## antifluorite Mg2Ge in Fm-3m
AM05 results
volume: 22 Å³/atom